V4C2PS (space group P-6m2) / optB88-vdW (remark: doubtful: it includes the strain energy of another functional's geometry) / formation energy per atom: -0.8 eV atom⁻¹
YLuGe2O7 (space group C2) / MACE-MPA-0 (machine-learned potential) / formation energy per atom: -2.8 eV atom⁻¹
Sn2PbSi (space group I-42d) / PBEsol / formation energy per atom: 0.2 eV atom⁻¹
MgLi2SiSSe3 (space group Cm) / PBEsol / formation energy per atom: -1.0 eV atom⁻¹
Cu2InGa (space group P4/mmm) / PBEsol / formation energy per atom: 0.1 eV atom⁻¹
Sr2PtAu3 (space group R-3m) / SCAN+rVV10 (remark: doubtful: it includes the strain energy of another functional's geometry) / formation energy per atom: -0.8 eV atom⁻¹
TaW2ReP4 (space group P-6m2) / r2SCAN+SOC / formation energy per atom: -0.5 eV atom⁻¹
Mg3AlGaSe6 (space group R3m) / PBEsol / formation energy per atom: -0.9 eV atom⁻¹
Nb2PtAl3 (space group P6_3/mmc) / HSE06 / formation energy per atom: -0.8 eV atom⁻¹
LiCdSeCl (space group R3m) / HSE06 (remark: doubtful: it includes the strain energy of another functional's geometry) / formation energy per atom: -1.3 eV atom⁻¹
FeC2N2S2 (space group P-1) / r2SCAN+rVV10 (remark: doubtful) / formation energy per atom: 0.1 eV atom⁻¹
Y2Rh4AlGa3 (space group Amm2) / PBEsol / formation energy per atom: -0.8 eV atom⁻¹
HfTaGe (space group Ima2) / r2SCAN / formation energy per atom: -0.5 eV atom⁻¹
TaGeP (space group P4/nmm) / PBEsol / formation energy per atom: -0.5 eV atom⁻¹
Sr2PbSnO6 (space group P21/c) / GAM / formation energy per atom: -1.7 eV atom⁻¹
Cd4Zn2SeS3Te2 (space group C2) / LDA (remark: doubtful: it includes the strain energy of another functional's geometry) / formation energy per atom: -0.5 eV atom⁻¹
CaPtAsN (space group P4/nmm) / BEEF-vdW / formation energy per atom: -0.5 eV atom⁻¹
ScMo2Al4 (space group I4/mmm) / MS1 / formation energy per atom: -0.4 eV atom⁻¹
Mg3MoN4 (space group Pmn2_1) / r2SCAN / formation energy per atom: -1.0 eV atom⁻¹
Ag2MgHgF6 (space group R-3) / RPA@r2SCAN / formation energy per atom: -2.0 eV atom⁻¹
dicesium zinc tetrachloride (Cs2ZnCl4) (space group I4/mmm) / BEEF-vdW / formation energy per atom: -1.8 eV atom⁻¹ [measured: Cs2ZnCl4 (Pnma): formation enthalpy -1340.5 kJ/mol, or -1.9847 eV/atom (298.2 K, solution calorimetry)]
SrAgGaGe2 (space group I-4m2) / r2SCAN / formation energy per atom: -0.4 eV atom⁻¹
Zn3HgS3Se (space group Pm) / r2SCAN+D4 / formation energy per atom: -0.8 eV atom⁻¹
Sc3Pt2Ga (space group P4/mmm) / vdW-DF-C09 / formation energy per atom: -1.1 eV atom⁻¹
MgCd2Cl6 (space group C2/m) / LDA / formation energy per atom: -1.5 eV atom⁻¹
Mg3CdZr4Zn4 (space group I4mm) / AM05 (remark: doubtful: it includes the strain energy of another functional's geometry) / formation energy per atom: -0.1 eV atom⁻¹
Ag2PbI4 (space group C2/m) / MS0 / formation energy per atom: -0.5 eV atom⁻¹
MgZnY (space group P-62m) / PET-OMAD-S (machine-learned potential) / formation energy per atom: -0.1 eV atom⁻¹
BaGa3Al4 (space group P4/mmm) / LDA / formation energy per atom: -0.2 eV atom⁻¹
HfCo3Zn2 (space group P4/mmm) / LDA (remark: doubtful: it includes the strain energy of another functional's geometry) / formation energy per atom: -0.2 eV atom⁻¹
BaScAl (space group I4/mmm) / r2SCAN / formation energy per atom: -0.2 eV atom⁻¹
AgBiS (space group Pnma) / PBEsol / formation energy per atom: 0.0 eV atom⁻¹